Computed values

crystal & space group & theory & remark & formation energy [eV per atom] \\
\hline
ScNbCu₄Ga₂ & P4/mmm, No. 123 & rMS-RPBEl & doubtful: it includes the strain energy of another functional's geometry & -0.09 \\